compound & space group & case & theory & remark & result \\
\hline
orthorhombic MnGeO4 & Cmmm & - & r2SCAN+U & without LO-TO splitting & highest-frequency Γ mode without LO–TO splitting 828 cm^-1 \\
BaPt4As6 & C2/c & at 600 K & DFT (r2SCAN) & - & cubic anharmonic force as a percentage of the harmonic force at classical thermal displacements 19; four-phonon percentage of the total scattering rate of heat-carrying phonons 7; percentage of κ_lat carried by phonon coherences 4 \\